First-principles data

When gaseous SiH(NHtBu)2⁺ (singlet, cation of: bis(tert-butylamido)hydridosilicon) is calculated with ωB97X-D3(BJ), the Si–H distance (center to ligand) is 1.462 angstrom, the Si–N distance (center to ligand) is 1.646 angstrom, the θ_min(H–Si–N) is 114 deg, the maximum H-Si-N angle is 120 deg and the θ(N–Si–N) is 126 deg. When the second transition state in the aqueous cleavage of the Si-H bond of Si(SiH3)(CH3)(OH)-H (a cluster model of silicon with carbon) by HF2⁻ (3 further explicit waters, etchant at 1 mol/L, associative path; at this point: Si-H breaks and H transfer) is calculated with B3LYP-D4/C-PCM, the r(Si–H_leaving) is 1.765 angstrom and the magnitude of the imaginary wavenumber is 424 cm^-1. When the second transition state in the aqueous cleavage of the Si-H bond of Si(OH)3-H by OH⁻ (3 further explicit waters, etchant at 1 mol/L, associative path; at this point: Si-H breaks) is calculated with B3LYP-D4/C-PCM, the r(Si–H_leaving) is 2.223 angstrom and the magnitude of the imaginary wavenumber is 388 cm^-1. When gaseous SiH2Br2⁻ (doublet, anion of: dibromosilane) is calculated with ωB97X-D3(BJ), the Si–H distance (center to ligand) is 1.489 angstrom, the Si–Br distance (center to ligand) is 2.469 angstrom, the θ(Br–Si–Br) is 162 deg, the angle between the Si–Br and Si–H bonds is 95 deg and the θ(H–Si–H) is 108 deg.